Calculated properties

rev-vdW-DF2 gives SiCl2 on the (111) surface of copper a shortest bond from adsorbate Si to surface Cu of 2.29 Å and a Cl-Si bond length within the adsorbate of 2.09 Å. HSE06 on r²SCAN geometries gives an O atom (bonded to 2 In, 1 Ga and 1 Zn; 3.74 Å from the defect) at interstitial H (charge -1; as H on metal; nearest metals In at 1.9 Å, Zn at 2.0 Å, In at 2.0 Å, Ga at 3.2 Å and In at 3.5 Å) in amorphous InGaZnO_x (In/Ga/Zn molar ratio 4/1/1) (remark: such values missed their lab check; a learned potential made the glass; usually not the lowest form at this charge) a quadrupole coupling C_Q of ¹⁷O of 2.64 MHz. HSE06 gives wurtzite GaN with Sb on 25% of the cation sites (stress-free, one quasi-random Ga36Sb12N48 cell, single domain) (remark: the same calculation in r2SCAN+rVV10 missed its lab check) a piezoelectric constant d31 of 1.3 pm/V and a piezoelectric constant d15 of -5.6 pm/V. r²SCAN+rVV10 on rev-vdW-DF2 geometries predicts that an ordered monolayer of the phosphonic acid C6H7O3P (R-PO(OH)2 → RPO3H* + H*, R = phenyl, H* on a surface anion) on bare monoclinic ZrO2(-111) (remark: this kind of calculation missed its lab check; at one density or more, protons moved, so the layer isn't quite the equation's product) has a packing density with the lowest energy per molecule (out of 2.25 and 4.51) of 2.25 molecules/nm². RPBE//rev-vdW-DF2 gives the reaction Mo(C6H6)(CO)3(g) + 3/4 CH3CH(CH3)OH(g) → Mo(s) + 5/4 C6H6(g) + 3/4 CH3C(CH3)O(g) + 3/2 CO2(g) (remark: this method missed its lab check, putting depositions too far uphill) an electronic reaction energy of -1.05 eV, a reaction free energy with each gas at 1 bar (200 °C) of -2.15 eV, a reaction free energy with each gas at 1 bar (300 °C) of -2.37 eV and a reaction free energy with each gas at 1 bar (400 °C) of -2.58 eV. ωB97M-V//ωB97X-D3(BJ) gives the gas-phase dissociation Al(acac)⁻ → Al + acac⁻ (acac: acetylacetonato) (remark: not checked against measurements) a dissociation energy at 0 K of 3.09 eV. binary-encounter-Bethe (BEB) theory on Hartree-Fock orbitals with an ωB97M-V threshold gives gaseous TiCl(OH) (name: chloro(hydroxo)titanium) (remark: not checked against measurements; Hartree-Fock's electronic state may differ from DFT's) a total electron-impact ionization cross section at 50 eV of 8.12 Å², a total electron-impact ionization cross section at 70 eV of 8.61 Å², a total electron-impact ionization cross section at 100 eV of 8.46 Å², a total electron-impact ionization cross section at 200 eV of 6.87 Å², a total electron-impact ionization cross section at 500 eV of 4.13 Å² and a total electron-impact ionization cross section at 1000 eV of 2.53 Å². HSE06-D3(BJ)//r²SCAN+rVV10 with a ωB97M-V cluster correction predicts that the etch step (*O)3HfF + HF(g) + H2O(g) → (*O)2HfF2···*OH + H2O(g) (HF adding across the Hf-O back bond, with H2O as the proton's relay; Hf in place of the reacting Si atom) on α-cristobalite SiO2(101) with 4.9 single silanols per nm² (1.63 nm² cell) (remark: r2SCAN+rVV10 missed its lab check on barriers; a better way to the gas may need less; no saddle was found) has an overall barrier (largest rise from any state to a later one, desorption included) of 0.80 eV. r²SCAN predicts that the Ti vacancy on Si-terminated C49 TiSi2(021) (bulk-truncated surface) (remark: this method missed its lab check on pure metals' adatoms; its lowest form is Si vacancy plus Ti vacancy plus Si adatom; a lower path may exist; another, rearranged cut of this plane is lower; this ideal face wouldn't be stable in equilibrium) has a migration barrier counted from the lowest metastable state on its path (across [100]) of 2.55 eV and a saddle-point energy relative to the unreconstructed defect (across [100]) of 2.55 eV. harmonic transition-state theory on r²SCAN+rVV10//rev-vdW-DF2 gives CH2OH(ads) → HCHO(ads) + H(ads) on NiAl(110) with mixed Al/Ni termination (remark: the same calculation in rev-vdW-DF2 missed its lab check on barriers) a log10 of the forward rate constant in s⁻¹ (200 °C) of 8.9, a log10 of the forward rate constant in s⁻¹ (300 °C) of 9.6, a log10 of the forward rate constant in s⁻¹ (400 °C) of 10.1 and a log10 of the backward rate constant in s⁻¹ (300 °C, per site at unit coverages) of 4.2. r²SCAN ΔSCF on HSE06 geometries gives a Si atom (bonded to 4 N at 1.67 to 1.82 Å; 3.1 Å from the defect's centre; 6.9 Å into the amorphous Si3N4 from the interface) at an N vacancy (charge +1; 4.6 Å into the amorphous Si3N4 from the interface) in a stack of SiO2/Si3N4 (remark: atoms' shifts narrowly missed their lab check; one small model of the interface; the frozen core made Si's shifts 12% too large in test molecules; not converged with the cell's size) a core-level Si 2p binding-energy shift (relative to the same atom without the defect) of 0.03 eV. PBEsol + Landauer transport gives the θ-CuAl2 (-7 -3 2)/(-3 -1 6) 56° asymmetric GB (remark: the same calculation in r2SCAN missed its lab check on pure metals' clean boundaries) a specific resistance of 0.816 fΩ m², a mean electron reflection probability (incident from the (-7 -3 2) grain) of 42.7 %, a mean electron reflection probability (incident from the (-3 -1 6) grain) of 47.9 % and a Landauer conductance per area of 0.5548 ×10¹⁵ S/m². r²SCAN+rVV10 gives one Se adatom on the S-terminated face of free-standing Janus MoSSe monolayer (2H phase) (remark: not checked against measurements) a binding energy of the free neutral atom to the sheet (positive if bound) of 1.53 eV. ωB97M-V//ωB97X-D3(BJ) gives the gas-phase dissociative ionization e⁻ + Sc(SiMe3)Cl2 → Sc(SiMe3)Cl + Cl⁺ + 2 e⁻ (remark: not checked against measurements) a thermochemical threshold energy at 0 K of 18.16 eV. r²SCAN+rVV10 gives Ni grown pseudomorphically on fcc Co(111) (1 ML coverage) a work function of 4.70 eV, a shortest distance from the first layer to substrate Co of 2.44 Å, a Bader charge per atom of the first layer of -0.09 e, a magnitude of the top layer's Hirshfeld spin moment per atom of 0.82 μB and a top layer's d-band centre relative to the Fermi level of -1.91 eV. LAK on r²SCAN geometries gives a Zn atom (bonded to 4 O; 2.21 Å from the defect) at an O vacancy (charge +2; the missing O was bonded to 1 In and 2 Zn; nearest metals Zn at 2.2 Å, In at 2.4 Å, Zn at 3.0 Å, Ga at 3.1 Å and Ga at 3.2 Å) in a-InGaZnO4 (low density, 5.24 g/cc) (remark: such values missed their lab check; a learned potential made the glass) a quadrupole coupling C_Q of ⁶⁷Zn of 31.0 MHz. ωB97M-V/SMD//B3LYP-D4 gives F⁻ attack on SiH3-OH with Si–O bond breaking in aqueous medium (with 3 extra explicit water molecules and 1 M etchant, via an associative route) (remark: this method missed its lab check; no saddle was found, so a constrained structure stands in for it) a Gibbs energy of the second transition state relative to the separated reactants (Si-O breaks and H transfer, 25 °C) of 82.8 kJ/mol. r²SCAN-D4/SMD//B3LYP-D4 predicts that breaking of the Si–Ge bond in the SiGe model compound Si(GeH3)(OH)2-GeH3 by the HO2⁻ ion (its O–O bond remaining unbroken) under aqueous conditions (with 3 extra explicit water molecules and 1 M etchant, via an associative route) (remark: this method missed its lab check; ωB97M-V's barriers for Ge and SiGe are far above those from measured etch rates) has a Gibbs energy barrier at 25 °C (largest rise from the reactants or any minimum reached first) of 39.2 kJ/mol and a log10 of the Eyring rate per bond in s⁻¹ (25 °C, 1 mol/L of etchant) of 5.9. HSE06 on r²SCAN geometries gives the CTB on (111) in germanium [Fd-3m] (2% biaxial tensile strain in the plane, periodic repeat of 36 Å) (remark: not checked against measurements; the cell has little or no gap) a calculated band gap without the fault of 0.238 eV. optB88-vdW//rev-vdW-DF2 gives atomic hydrogen adsorbed on the Rh(111) surface with 2.5 preadsorbed acetylacetonate ligands per nm² (1.57 nm² cell, acac: acetylacetonate) (remark: the same calculation in rev-vdW-DF2 missed its lab check on clean surfaces; the clean surface's cell may differ in width) a change in adsorption energy from the clean surface (positive if weaker) of 0.26 eV. ωB97X-D3(BJ) predicts that gaseous BBr3 (name: boron tribromide) has a harmonic wavenumber (mode 1 of 6 in ascending order) of 152 cm-1, a harmonic wavenumber (mode 2 of 6 in ascending order) of 153 cm-1, a harmonic wavenumber (mode 3 of 6 in ascending order) of 289 cm-1, a harmonic wavenumber (mode 4 of 6 in ascending order) of 390 cm-1, a harmonic wavenumber (mode 5 of 6 in ascending order) of 862 cm-1 and a harmonic wavenumber (mode 6 of 6 in ascending order) of 863 cm-1. DD-r²SCAN predicts that the point defect Co_i in alpha-alumina (lowest-energy configuration for each charge state) (remark: the supercell may bias an open shell's anisotropy; not checked against measurements) has a lowest principal value of the elastic dipole (positive if it expands the crystal) (charge +2, Fermi level at the valence band top) of 9.7 eV, a middle principal value of the elastic dipole (positive if it expands the crystal) (charge +2, Fermi level at the valence band top) of 9.7 eV and a highest principal value of the elastic dipole (positive if it expands the crystal) (charge +2, Fermi level at the valence band top) of 40.6 eV. r²SCAN on HSE06 geometries predicts that Ge on Si's site next to interstitial Si in diamond cubic Si [Fd-3m] (charge +1, spin 1/2, about Cs symmetry, nucleus: Si with 4 Si at 2.35 to 2.46 Å and 1 Ge at 2.43 Å, 2.42 Å from the atom with the most spin) (remark: this charge is never the stable one; the isotropic part lacks core polarization) has an isotropic ²⁹Si hyperfine coupling a of -45.0 MHz and an axial ²⁹Si hyperfine coupling b (A∥ = a + 2b) of -2.13 MHz. ωB97M-V//ωB97X-D3(BJ) gives gaseous ReO3Me (name: methyltrioxorhenium) a Re 5d share of the extra electron's orbital in the relaxed anion of 52 %, a O 2p share of the extra electron's orbital in the relaxed anion of 40 %, a share of the extra electron's orbital in the relaxed anion that lies outside the free atoms' occupied shells of 4 % and a root-mean-square radius of the extra electron's orbital in the relaxed anion of 1.5 Å. LAK on r²SCAN geometries gives an In atom (bonded to 6 O; 2.80 Å from the defect) at interstitial H (charge +1; as a hydroxyl; nearest metals Zn at 2.3 Å, In at 2.6 Å, In at 2.8 Å, Ga at 2.8 Å and Zn at 3.3 Å) in amorphous InGaZnO_x (In/Ga/Zn molar ratio 1/1/2) (remark: such values missed their lab check, which had only other elements; a learned potential made the glass) a quadrupole coupling C_Q of ¹¹⁵In of 295 MHz. HSE06-D3(BJ)//r²SCAN+rVV10 predicts that the reaction Ru(tmm)(CO)3 → Ru(tmm)(CO)2* + CO (Ru(tmm)(CO)3 = tricarbonyl(trimethylenemethane)ruthenium) at a full inhibitor layer of butyltrihydroxysilane (bound by Si(nBu)(OH)3 + NH2* → SiC4H11O3* + NH3; 3.4 per nm²), less one molecule per cell, on amorphous Si3N4 with surface densities of 4.3 NH2 and 4.3 NH per nm² (cell footprint 1.16 nm²) (remark: not checked against measurements; its edge-sharing tetrahedra may be unusually reactive; one patch of a glass that a learned potential made; the reference layer relaxed to a lower form; the slab has a lower form) has a transition-state energy (relative to the separated reactants) of 1.61 eV, an activation barrier (from the adsorbed state) of 2.31 eV, a shift of the transition-state energy by the inhibitor (inhibited less uninhibited surface, each at its best site) of 0.76 eV, a reaction energy (from the separated reactants to the adsorbed products) of 1.12 eV and a reaction energy (from the separated reactants to the separated products) of 1.13 eV. HSE06 gives a Ga dangling bond (backed by three N) near the interface of SiO2 on the polar faces of Al0.25Ga0.75N (0.6 Å into the Al0.25Ga0.75N from interface 1, the metal face, (0001), of Al0.25Ga0.75N against SiO2, total charge 0, reaction: Ga• + H2 → Ga-H + H) (remark: one path at one site in one model; the H2 is bound to the site; the released atom ends up bonded, not free; not checked against measurements) a forward barrier of 1.31 eV, a reverse barrier of 1.21 eV and a reaction energy (final less initial state) of 0.10 eV. harmonic transition-state theory on optB88-vdW//rev-vdW-DF2 gives the reaction SiI* + H* → HI* + Si* on Ni-terminated δ-Ni2Si(100) (axes b < a < c) (remark: the same calculation in rev-vdW-DF2 missed its lab check on barriers; the surface itself rearranges; a lower path, on which other bonds change too, may exist) a log10 of the backward rate constant in s⁻¹ (300 °C, per site at unit coverages) of 9.8. r²SCAN-D4//ωB97X-D3(BJ) gives gaseous GaH3(SMe2) (name: (dimethyl sulfide)trihydridogallium) (remark: not checked against measurements; DFT may falsely share the charge between the ion's pieces) an adiabatic ionization energy (the cation is in loosely held pieces) of 8.43 eV. PBE0-D3(BJ)//ωB97X-D3(BJ) predicts that gaseous (CF3CO)2O (name: trifluoroacetic anhydride) (remark: this method's mean absolute error is over its lab check's limit) has an adiabatic electron affinity of 1.30 eV. ωB97M-V//ωB97X-D3(BJ) predicts that gaseous YS⁻ (anion of: yttrium monosulfide) has a ground-state spin multiplicity of 1. LAK + Boltzmann transport with a constant relaxation time predicts that Pd3Si [Pnma] (r2SCAN structure, axes c < a < b) (remark: the same calculation in r2SCAN missed its lab check on Hall coefficients for a constant mean free path) has an ordinary weak-field Hall coefficient at 295 K (negative if electron-like) (field along a) of 12.7 ×10⁻¹⁰ m³/C, an ordinary weak-field Hall coefficient at 295 K (negative if electron-like) (field along b) of -10.2 ×10⁻¹⁰ m³/C, an ordinary weak-field Hall coefficient at 295 K (negative if electron-like) (field along c) of 9.22 ×10⁻¹⁰ m³/C and an ordinary weak-field Hall coefficient at 295 K (negative if electron-like) (averaged over directions) of 3.92 ×10⁻¹⁰ m³/C.